Computed values

According to r2SCAN, a Zn atom (bonded to 4 O at 1.90 to 2.14 Å) in amorphous InGaZnO4 of low density (5.24 g/cm³) (defect-free, quenched sample 7) (remark: such values missed their lab check; a learned potential made the glass) has a ⁶⁷Zn quadrupolar coupling constant C_Q of -22.2 MHz and an asymmetry parameter of the nuclear quadrupole interaction of 0.37.